DFT results

When WRu2Ir (space group Amm2) is calculated with r2SCAN meta-GGA, the formation energy per atom is -0.23 eV atom⁻¹.

When monoclinic Zr<sub>2</sub>Ta<sub>4</sub>C<sub>3</sub>As<sub>3</sub> (space group C2/c, monoclinic) is calculated with r2SCAN meta-GGA, the formation energy per atom is -0.86 eV atom⁻¹.

When hexagonal Cr<sub>4</sub>GeC<sub>2</sub>S (space group P-6m2, hexagonal) is calculated with r2SCAN meta-GGA, the formation energy per atom is -0.24 eV atom⁻¹.

When trigonal CaOs<sub>2</sub>O<sub>6</sub> (space group P-31m, trigonal) is calculated with r2SCAN meta-GGA, the formation energy per atom is -1.66 eV atom⁻¹.